Computed values

Ti at the coincidence interface of Cu(111) with N-terminated WC-type TaN(0001), one solute atom per 0.66 nm², matched at 4:3 surface cells, rotated by 30°, TaN strained by -0.6% and -0.6% by r²SCAN (remark: not checked against measurements; an idealized interface, with no sites tried inside the TaN; the two sides sheared, so it depends on the coverage) → segregation energy from a substitutional site in bulk Cu (negative if bound) (most stable site) -3.12 eV
Al at the fcc Cu Σ9 (221)[1-10] symmetric tilt GB, substituting for Cu 1.6 Å from the boundary plane, one solute atom per 0.77 nm² by r²SCAN (remark: this method missed its lab check) → segregation energy from a substitutional site in bulk Cu (negative if bound) -0.02 eV
interfacial Sn in the Cu(111)/Ti-TiN(111) coincidence interface (Ti-terminated TiN), one solute atom per 0.66 nm², matched at 4:3 surface cells, rotated by 30°, TiN strained by -2.4% and -2.4% by PBEsol (remark: not checked against measurements; an idealized interface, with no sites tried inside the TiN) → segregation energy from a substitutional site in bulk Cu (negative if bound) (most stable site) -0.38 eV
aluminum at the coincidence-lattice interface between the (111) face of Cu and the (0001) face of Ru, substituting on the most open Cu site, one solute atom per 0.72 nm², matched at 13:12 surface cells, rotated by 16.1°, Ru strained by -2.7% and -2.7% by r²SCAN (remark: not checked against measurements; an idealized interface, with no sites tried inside the Ru) → segregation energy from a substitutional site in bulk Cu (negative if bound) -0.23 eV
cobalt at the coincidence-lattice interface between the (111) face of Cu and the (0001) face of Ti, substituting on the most open Cu site, one solute atom per 0.66 nm², matched at 4:3 surface cells, rotated by 30°, Ti strained by -0.6% and -0.6% by r²SCAN (remark: not checked against measurements; an idealized interface, with no sites tried inside the Ti) → segregation energy from a substitutional site in bulk Cu (negative if bound) -0.22 eV
Ru at the Cu(111)/N-terminated wurtzite AlN(000-1) coincidence interface, substituting on the most compressed Cu site, one solute atom per 0.72 nm², matched at 13:9 surface cells, rotated by 13.9°, AlN strained by -2.2% and -2.2% by r²SCAN (remark: not checked against measurements; an idealized interface, with no sites tried inside the AlN) → segregation energy from a substitutional site in bulk Cu (negative if bound) -0.26 eV
Mg at the coincidence interface of Cu(111) with two sheets of graphene, one solute atom per 0.66 nm², matched at 12:13 surface cells, rotated by 16.1°, graphene strained by -1.5% and -1.5% by r2SCAN+rVV10 (remark: not checked against measurements; an idealized interface, with no sites tried inside the graphene) → segregation energy from a substitutional site in bulk Cu (negative if bound) (most stable site) -0.54 eV
Sn segregant at the O-terminated Cu(111)/α-Al2O3(0001) coincidence interface, one solute atom per 0.72 nm², matched at 13:4 surface cells, rotated by 13.9°, Al2O3 strained by -4.2% and -4.2% by RPBE (remark: not checked against measurements; an idealized interface, with no sites tried inside the Al2O3; the host has moments that may be an artifact) → segregation energy from a substitutional site in bulk Cu (negative if bound) (most stable site) -1.72 eV
Pd at the Cu(111)/3C-SiC(111) coincidence interface with Si-terminated SiC, one solute atom per 0.72 nm², matched at 13:9 surface cells, rotated by 13.9°, SiC strained by -1.4% and -1.4% by RPBE (remark: not checked against measurements; an idealized interface, with no sites tried inside the SiC) → segregation energy from a substitutional site in bulk Cu (negative if bound) (most stable site) -0.26 eV
Sn at the Cu(111)/Ta2N(0001) coincidence interface (trigonal Ta2N, Ta-terminated), substituting on the most compressed Cu site, one solute atom per 0.72 nm², matched at 13:9 surface cells, rotated by 13.9°, Ta2N strained by -1.2% and -1.2% by r²SCAN (remark: not checked against measurements; an idealized interface, with no sites tried inside the Ta2N) → segregation energy from a substitutional site in bulk Cu (negative if bound) 0.63 eV